Within MACE-MPA-0 (machine-learned potential), the MoN(11-20) surface (P6₃/mmc, no. 194) (4.3 Å thick layer) is found to have a surface energy of 2.0 J/m2.
Within r2SCAN meta-GGA, Mo₂RuIrO₈ (P2/m, no. 10) is found to have a volume of 11 Å³/atom.
the fcc Cu(1 1 0) surface (5.0 Å thick layer) was studied in DFT (PBE) (remark: doubtful), where its density of states within about 0.2 eV of the Fermi level equals 0.375 states/eV per atom.
Within HSE06@PBE, a sheet of SnGeSeTe (Pmc21) (3 layers) is found to have a calculated band gap of 1.1 eV.